compound; symmetry; functional; net magnetization [μB/atom]
LiAuS2; P42/mmc; r²SCAN+rVV10; 0.00
cobalt nickel beryllium boride (Co2NiBe2B); P-3m1, No. 164; r²SCAN; 0.00
Zr(SCN)2S; P1, No. 1; r²SCAN+rVV10; 0.00
Ba2Bi2O2S3; C2/m; r²SCAN; 0.00